Calculated properties

| Formula | Case | Functional | Bader charge on Co in the ground state [e] | q$_{Bader}$(Co) with the core hole (hole charge included) [e] | Local spin moment m$_s$(Co) in the ground state [μB] | Co local spin moment in the core-ionized state [μB] |
|---|---|---|---|---|---|---|
| uncovered (0001) face of cobalt | surface Co atom (bonded to 9 Co, and to O of the adsorbate; 0.2 Å above the adsorbate-free surface's top heavy atom) beside intact adsorbed BuOH, θ = 1.19 nm⁻² | r²SCAN on r²SCAN+rVV10 geometries | 0.17 | 0.05 | 1.87 | 0.57 |